First-principles data

r2SCAN+U run on VWO4 [No. 60] finished: plasma energy = 0.61 eV, Fermi velocity v_F (rms) = 1.71 ×10⁵ m/s, interconnect figure of merit ρλ = 247 ×10⁻¹⁶ Ω m², minimum plasma energy ħω_p = 0.30 eV, largest principal plasma frequency = 0.74 eV, figure of merit ρλ along the optimal transport axis = 179 ×10⁻¹⁶ Ω m²
r2SCAN run on BaPd5As2 [No. 71] finished: plasma energy = 3.15 eV, Fermi velocity v_F (rms) = 3.23 ×10⁵ m/s, interconnect figure of merit ρλ = 17.9 ×10⁻¹⁶ Ω m², minimum plasma energy ħω_p = 2.59 eV, largest principal plasma frequency = 3.58 eV, figure of merit ρλ along the optimal transport axis = 15.0 ×10⁻¹⁶ Ω m²
r2SCAN run on Hf4CuZn3 [No. 123] finished: plasma energy = 2.30 eV, Fermi velocity v_F (rms) = 2.46 ×10⁵ m/s, interconnect figure of merit ρλ = 27.8 ×10⁻¹⁶ Ω m², minimum plasma energy ħω_p = 1.59 eV, largest principal plasma frequency = 2.58 eV, figure of merit ρλ along the optimal transport axis = 21.7 ×10⁻¹⁶ Ω m²
r2SCAN run on Nb5VSb2 [No. 115] finished: plasma energy = 2.17 eV, Fermi velocity v_F (rms) = 3.01 ×10⁵ m/s, interconnect figure of merit ρλ = 33.7 ×10⁻¹⁶ Ω m², minimum plasma energy ħω_p = 2.06 eV, largest principal plasma frequency = 2.22 eV, figure of merit ρλ along the optimal transport axis = 33.1 ×10⁻¹⁶ Ω m²